First-principles data

DFT-r2SCAN run on PtCu6Zn in P4/mmm, Hg substituting for Zn, 1 in 4 finished: electronic DOS in a window of about ±0.4 eV centered on the Fermi energy = 0.280 states/eV per atom
DFT-HSE06 run on LuTlPo2 in R-3m, (11-20)-oriented surface, film 8.8 angstroms in thickness finished: surface energy γ = 0.37 J m⁻²
DFT-PBEsol run on Hf3Zr9O4 in R32 finished: electronic DOS in a window of about ±0.4 eV centered on the Fermi energy = 0.599 states/eV per atom
DFT-r2SCAN run on ScVO4 in Cmcm finished: median energy of optical transitions = 6.859 eV
vdW-DF2 run on Na3Sr2CaSb2Bi in Amm2, neutral bismuth-site vacancy (VBi), 36 atoms per supercell (remark: doubtful: the moment doesn't fit the electron count, so bands are partly filled on this k-mesh) finished: M_tot per cell = 0.891 μB, largest atomic spin magnetic moment = 0.040 μB
DFT (LDA) run on BaSrPtZn in R3m, neutral Sr-on-Pt antisite, 28-atom cell, from the pure elements (remark: doubtful: it includes the strain energy of another functional's geometry) finished: defect formation enthalpy ΔHf = 3.61 eV
AM05 run on Sc3Se, (001)-oriented slab, thickness ≈ 8 Å, In substituted for the outermost Sc finished: electronic DOS in a window of about ±0.2 eV centered on the Fermi energy = 0.754 states/eV per atom
DFT-HSE06 run on Cd6HgS5Se2 in R3m, neutral sulfur-site vacancy (VS) (site 5 of 5), 42-atom supercell, referenced to the pure elements finished: defect formation enthalpy ΔHf = 3.06 eV
DFT-r2SCAN run on Ag7In3 in C2/m, (100)-oriented surface, film 14.6 angstroms in thickness finished: mean nearest-neighbor separation = 2.894 angstrom, slab thickness between the outermost nuclei = 13.39 angstrom, minimum nearest-neighbour distance = 2.815 angstrom
DFT-r2SCAN run on Ba2CoNiGa4 in P-1 finished: mean Co–neighbor distance (6 nearest neighbors) = 2.456 angstrom
DFT-PBEsol run on OsHCl6 in C2/m finished: largest atomic spin magnetic moment = 1.674 μB
DFT-r2SCAN run on B-Ta2O5, (001)-oriented surface, film 10.7 angstroms in thickness finished: E_vac − E_CBM = 5.40 eV; vs lab value: Ta2O5 (phase not stated): electron affinity = 3.3 eV
DFT-r2SCAN run on MgTi2O4 in R3m, Se substituting for O (site 4 of 4), 1 in 16 finished: lattice parameter along the a axis = 6.012 angstrom, lattice constant c = 15.09 angstrom, average distance from the impurity site to the 4 nearest atoms = 2.481 angstrom, relative change in volume per atom = 3.097 %
BEEF-vdW run on Y3Co in Pnma, (001)-oriented surface, film 12.3 angstroms in thickness finished: work function = 3.46 eV
DFT-r2SCAN run on In6P2As3Sb in P2/m finished: electronic DOS in a window of about ±0.4 eV centered on the Fermi energy = 0.424 states/eV per atom, modulus of rigidity (Hill average) = 31.96 GPa, E_VRH = 83.43 GPa, VRH Poisson's ratio = 0.305, speed of sound (longitudinal, polycrystalline) = 4.166 km/s, polycrystalline transverse sound velocity = 2.205 km/s
DFT-r2SCAN run on KNa2Au3C6 in C2/m finished: K0 = 46 GPa